Calculated properties

We ran HSE06 on an interstitial O2 molecule in a-InGaZnO of composition In:Ga:Zn = 2:3:1 (void-adjacent site whose q = 0 configuration is triplet O2 bound end-on to Zn, O–Zn = 2.21 Å, distal O not metal-bound) (remark: a learned potential made the glass; not checked against measurements, and a related check on crystals missed; one site in one model) and found that its defect correlation energy U_eff is 0.74 eV.

When a C atom (bonded to 3 H and N; one of 4 alike) of gaseous bis(1-dimethylamino-2-methyl-2-propoxo)nickel (Ni(dmamp)2) (in the isolated-molecule limit) is calculated with r2SCAN on r2SCAN+rVV10 geometries, the ground-state Bader charge of C is 0.28 e and the final-state partial charge on C from Bader analysis, including the charge of the core hole is -0.77 e.

We ran B2GP-PLYP-D3(BJ)//ωB97X-D3(BJ) on gaseous V(OMe)2⁺ (triplet, cation of: dimethoxovanadium) (remark: the singlet is spin-contaminated, so the true gap is probably about twice this) and found that its relative electronic energy of the singlet (triplet = 0) is 0.37 eV.

When the [1-10] asymmetric tilt Σ3 (55-1)/(117) GB of Ge (diamond structure) is calculated with HSE06 (remark: not checked against measurements; may not be converged; may depend on the cell's size), the separation work is 1.93 J/m².

When the gas-phase ion-pair formation e⁻ + SbBr2 → SbBr⁺ + Br⁻ + e⁻ is calculated with B2GP-PLYP-D3(BJ)//ωB97X-D3(BJ) (remark: not checked against measurements), the thermodynamic threshold energy at 0 K is 7.60 eV.

When a Ga atom (bonded to 4 O; 2.57 Å from the defect) at an O vacancy (charge +2; the missing O was bonded to 2 In and 1 Ga; nearest metals Ga at 2.1 Å, In at 2.5 Å, In at 2.5 Å, Ga at 2.6 Å and Ga at 3.3 Å) in amorphous InGaZnO4 is calculated with r²SCAN (remark: not checked against measurements; a learned potential made the glass; without the cell's charged background, about 0.2 eV higher per unit of positive charge; with the core hole its sign may differ), the initial-state Ga 1s core-level binding energy shift relative to the Ga average in the defect-free film is 0.05 eV and the ΔEB(Ga 1s, initial state) with respect to the same site in the defect-free cell is 0.22 eV.

We ran HSE06 on r2SCAN geometries on an In atom (neighbours O at 2.08, 2.09, 2.18, 2.21 and 2.46 Å; nearest metal Zn at 2.99 Å; 2.4 Å from the defect) at an O vacancy (charge +1; the missing O was bonded to 4 In; nearest metals In at 1.7 Å, In at 2.2 Å, In at 2.3 Å, In at 2.4 Å and Zn at 3.7 Å) in amorphous phase of In-Ga-Zn-O with 5:1:6 cation stoichiometry (remark: not checked against measurements; a learned potential made the glass; it may ionize in a larger cell; this method's Ga and In couplings were 30 to 70% too small in two measured radicals; the isotropic part lacks core polarization; this form is never the stable one in HSE06) and found that its a_iso(¹¹⁵In) is 538 MHz, its smallest-magnitude eigenvalue of the In-115 hyperfine matrix is 530 MHz, its ¹¹⁵In hyperfine interaction along the principal axis of second-strongest coupling is 532 MHz and its ¹¹⁵In HFCC (largest-magnitude principal component) is 553 MHz.

We ran ωB97M-V/SMD//B3LYP-D4 on HCl-induced Ge–F bond rupture in Ge(OH)3-F in aqueous media (3 extra explicit H2O, [preassociated etchant] = 1 M, associative mechanism) (remark: this method missed its lab check) and found that its gas-phase electronic energy component of the Gibbs free energy of activation at 25 °C is -77.6 kJ mol⁻¹, its continuum solvation correction ΔΔG_solv to the free-energy barrier at 25 °C is 49.3 kJ mol⁻¹, its zero-point energy contribution to the Gibbs free energy of activation at 25 °C is 4.5 kJ mol⁻¹, its thermal enthalpy contribution to the Gibbs free energy of activation at 25 °C is -0.5 kJ mol⁻¹ and its entropic component of the activation free energy (−TΔS, 25 °C) is 53.0 kJ mol⁻¹.

We ran r2SCAN+rVV10 on wurtzite AlN co-doped with Zn (8.33% of cation sites) and Ti (8.33% of cation sites) ((0001) film, biaxial strain ε = -2%, one quasi-random cation arrangement in an Al40Zn4Ti4N48 cell) (remark: not checked against measurements) and found that its κ⊥ (static, perpendicular to c, fixed strain) is 8.46 and its ε33^S (static) is 10.71.

When a Ga atom (bonded to 4 O; 2.75 Å from the defect) at interstitial H (charge -1; as H on metal; nearest metals In at 1.9 Å, In at 2.0 Å, Ga at 2.8 Å, Ga at 3.0 Å and In at 3.5 Å) in amorphous In-Ga-Zn oxide (In:Ga:Zn = 3:2:1) is calculated with HSE06 on r2SCAN geometries (remark: such values missed their lab check; a learned potential made the glass; the structure isn't a minimum in HSE06; usually not the lowest form at this charge), the ⁷¹Ga quadrupole coupling C_Q (eQV_zz/h) is 22.7 MHz.

When the aqueous cleavage of the Ge-O bond of GeH3-OH by H2O2 (keeping its O-O bond) (1 M etchant, 3 more waters treated explicitly, associative channel) is calculated with ωB97M-V/C-PCM//B3LYP-D4 (remark: this method missed its lab check; no saddle was found, so a constrained structure stands in for it), the free energy of the second transition state (Ge–O bond breaking) relative to the isolated reactants at 25 °C is 30.3 kJ mol⁻¹.

When an Al atom (bonded to 5 O at 1.83 to 1.95 Å; 1.6 Å from the defect's centre; 0.1 Å into the amorphous ZrO2 from the interface) at an O vacancy (charge +2; 1.7 Å into the amorphous ZrO2 from the interface) in a stack of a-ZrO2 on a-Al2O3 is calculated with r2SCAN ΔSCF on HSE06 geometries (remark: atoms' shifts narrowly missed their lab check; one small model of the interface; includes a wider rearrangement of the stack; the frozen core made Al's shifts 12% off in test molecules), the Al 2p core-level shift relative to the same atom in the defect-free structure is 0.24 eV.

We ran r²SCAN on an O atom (bonded to 1 In, 1 Ga and 1 Zn at 1.80 to 2.14 Å) in amorphous In-Ga-Zn oxide (In:Ga:Zn = 1:1:2) (defect-free, quenched sample 4) (remark: such values missed their lab check; a learned potential made the glass) and found that its ¹⁷O quadrupole coupling constant (C_Q) is 5.68 MHz and its quadrupolar asymmetry parameter ηQ is 0.34.

When the gas-phase DI channel e⁻ + GaClI2 → 2e⁻ + GaClI⁺ + I is calculated with PBE0-D3(BJ)//ωB97X-D3(BJ) (remark: not checked against measurements), the thermodynamic threshold energy at 0 K is 10.59 eV.

We ran r2SCAN + T-matrix and Boltzmann transport on Mg_i in 4H-SiC (4H, q = +2, without phonon-carrier scattering, isotropic average) (remark: this method missed its lab check on dopants that give free carriers; the defect's scattering is probably a little low) and found that its lattice thermal conductivity at 300 K for a defect concentration of 1 × 10¹⁷ cm⁻³ is 428 W m-1 K-1, its phonon thermal conductivity at 300 K and a defect density of 1 × 10¹⁸ cm⁻³ is 424 W m-1 K-1, its lattice thermal conductivity κl (300 K, 1e19 defects/cm³) is 388 W m-1 K-1, its lattice thermal conductivity at 300 K for a defect concentration of 1 × 10²⁰ cm⁻³ is 271 W m-1 K-1 and its lattice thermal conductivity κL (300 K, 1e21 defects/cm³) is 133 W m-1 K-1.

When a free-standing 0.6 nm diameter [111] nanowire of Mo3Al [Pm-3n] (16 atoms per repeat, as Al4Mo12, 300 K, current along the wire) is calculated with PBEsol + non-self-consistent spin-orbit coupling on rescaled r2SCAN geometries (remark: not checked against measurements; functionals differ widely on its moments; its moments gain little, and may vanish with more k-points; run without spin, though it may be magnetic), the ballistic conductance Gb with EF shifted by -0.2 eV is 0.867 G₀, the ballistic conductance Gb with EF shifted by -0.1 eV is 0.968 G₀, the ballistic conductance Gb with EF shifted by +0.1 eV is 0.949 G₀ and the ballistic conductance Gb with EF shifted by +0.2 eV is 1.09 G₀.